Q: What does hybrid DFT (HSE06) give for ordered Hg0.5Zn0.5S0.875Se0.125 (space group No. 156) (-3% uniaxial strain along [0001])?
A: The calculated band gap E_g is 1.17 eV.

Q: What does r²SCAN+rVV10 give for ZnSnO2 (space group No. 99)?
A: The calculated band gap E_g is 1.70 eV.

Task: estimate the GW (G0W0 from PBE) result for SrTiO3 (space group Amm2) (+1.6% uniaxial strain along [100]) (remark: doubtful: the cell may not be fully relaxed).
Answer: calculated band gap E_g 3.30 eV
As measured, unstrained SrTiO3 (cubic perovskite) has a band gap of 3.25 eV (indirect).

Q: What does DFT (PBE) give for Cd2BeS2Se (space group No. 44)?
A: The calculated band gap E_g is 1.20 eV.

Q: What does hybrid DFT (HSE06) give for Cd3Mn2Te5 (space group R-3m) (spins ferromagnetic)?
A: The calculated band gap E_g is 0.00 eV.

Task: estimate the r²SCAN0 result for ZrO2 (space group Pca21) (+0.8% uniaxial strain along [001]).
Answer: calculated band gap E_g 6.58 eV
In experiments on unstrained ZrO2 (phase not stated), the band gap is 5.8 eV.

Q: What does AM05 give for a 2D slab of Nb4SiSe4 (on the lattice of Nb4SiTe4)?
A: The calculated band gap E_g is 0.00 eV.

Task: estimate the DFT (PBEsol) result for MgCo6Ge6 (space group No. 191) (+3% biaxial strain in the (0001) plane).
Answer: calculated band gap E_g 0.00 eV

Q: What does LDA (VWN) give for BN (space group Fmm2)?
A: The calculated band gap E_g is 3.22 eV.
Measurements on BN (phase not stated) find a band gap of 6.4 eV (300 K, indirect).

Q: What does TASK give for InGa2P3 (space group No. 146) (at 1.5 GPa)?
A: The calculated band gap E_g is 1.91 eV.

Q: What does DFT (PBE) give for FeNiB2 (space group No. 26) (-0.75% uniaxial strain along [100])?
A: The calculated band gap E_g is 0.00 eV.

Task: estimate the DFT (r2SCAN) result for 2H-NbSe2 (space group P63/mmc) (+1% biaxial strain in the (0001) plane).
Answer: calculated band gap E_g 0.00 eV
Measurements on unstrained NbSe2 (2H, P63/mmc) find a band gap of 0 eV (a metal, no gap).

Task: estimate the GFN1-xTB (tight binding) result for B2NAs (space group No. 35) (remark: doubtful: the gap is so narrow that the bands may be crossed or inverted).
Answer: calculated band gap E_g 0.10 eV

Task: estimate the HSE06@PBE result for SrCd2F6 (space group No. 164) (on the lattice of SrCa2F6).
Answer: calculated band gap E_g 5.73 eV

Task: estimate the DFT (PBE) result for BaPbSn2O6 (space group No. 123) (+1% uniaxial strain along [001], other dimensions held).
Answer: calculated band gap E_g 0.74 eV

Task: estimate the GW (G0W0 from PBEsol) result for wurtzite GaN (space group P63mc) (+2% biaxial strain in the (0001) plane, other dimensions held).
Answer: calculated band gap E_g 2.77 eV
As measured, unstrained GaN (wurtzite, P63mc) has a band gap of 3.4 eV (at Γ).